compound, method, remark, segregation energy from its most stable site in bulk Mo (negative if bound) [eV]
N diffusion along the Σ3 (110) twist grain boundary in bcc Mo, RPBE, the same calculation in r2SCAN missed its lab check, -1.26